We ran HISS on interstitial oxygen near the interface between amorphous HfO2 and the underlying amorphous In2O3 (1.1 Å into the amorphous In2O3 from interface 2, bonded to 2 In + 1 O at charge +2, bonded to 1 Hf + 3 In at charge -2) (remark: one site in one model; shallow levels aren't counted; includes a wider rearrangement of the stack; the defect moves or rebonds away from this site; its depth differs with its charge) and found that its stable charge state at the a-In2O3 VBM is 2 e and its stable charge state with the Fermi level at the conduction band minimum of a-In2O3 is -2 e.